Calculated properties

compound & space group & system & theory & remark & DOS within ~0.2 eV of E_F [states/eV per atom] \\
\hline
NbVMo3 & Cmcm & (001) surface, 4.4 Å film & PBEsol & - & 1.194 \\
Mo1 Si2 W1 & No. 99 & (110) surface plane, 11.2 Å film & optB86b-vdW & - & 0.514 \\
Mo4 Se10 Ta1 & No. 1 & nanosheet, 1 layer & MS1 & - & 0.397 \\
Al1 Mo1 N2 & No. 156 & (11-20) surface plane, 7.5 Å film & r²SCAN & - & 0.153 \\
Mo1 Re1 Se4 & No. 59 & nanosheet, 4 layers & HISS & - & 0.338 \\
TiPt & P4/mmm & (110) surface, 17.7 Å film & r²SCAN & - & 1.132 \\
Nb1 Ta1 W2 & No. 225 & (110) surface plane, 6.8 Å film & HISS & - & 0.728 \\
Al2 Cu4 Zr3 & No. 12 & - & LDA & - & 0.883 \\
LaRhP & I41md & (110) surface, 4.3 Å film & r²SCAN & - & 0.614 \\
Ba1 Ge1 Pt1 & No. 198 & (001) surface plane, 6.7 Å film & PBEsol & - & 0.544 \\
Al2 Ni3 Zn1 & No. 123 & - & HISS & - & 0.305 \\
Ta2ReS5Se & Cm & sheet, 1 layer & HSE06+D3(BJ) & - & 0.321 \\
IrPt3Sb8 & R-3 & (0001) surface, 11.2 Å film & HSE06 & doubtful & 0.351 \\
Al2 Ca1 Ga2 & No. 129 & (100) surface plane, 4.3 Å film & HSE06 & doubtful & 0.222 \\
Hf3 Ni2 Zn9 & No. 71 & (001) surface plane, 10.9 Å film & vdW-DF & - & 0.613 \\
Sc4ZrZn & P4/mmm & (110) surface, 4.5 Å film & vdW-DF-C09 & - & 1.436 \\